Computed values

MoSi2 growth on Si-terminated h-MoSi2(10-11) by thermal ALD with sequential MoBr4 and SiH3N(CH3)2 pulses, doses: 10 Pa for 2 s then 100 Pa for 10 s, with 5 s purges by a mean-field microkinetic model on RPBE//rev-vdW-DF2 (worse than guessing on published processes) (remark: this model missed its lab check; growth from the precursor alone may be false; some by-products' volatility is assumed; saturation is unsure, as dense layers rebuild the surface; no growth of MoSi2; that may be false, as this functional puts deposition too far uphill; not yet steady) → net Mo deposition per ALD cycle at 200 °C 0.00 atoms/nm², net Si deposition per ALD cycle at 200 °C 0.00 atoms/nm²
thermal ALD of Mo on Mo(321) from Mo(PhEt)2, then H2O, doses: 10 Pa for 2 s then 100 Pa for 10 s, with 5 s purges, PhEt: ethylbenzene by a mean-field microkinetic model on r2SCAN+rVV10//rev-vdW-DF2 (worse than guessing on published processes) (remark: this model missed its lab check; every site acts as a step edge in the model; the precursor already loosens a ligand as it lands; the model has no sink for the precursor's carbon, so any that stays limits growth; saturation is unsure, as dense layers rebuild the surface; self-limited growth, with solid MoO2 favoured) → net Mo deposition per ALD cycle at 300 °C 0.98 atoms/nm²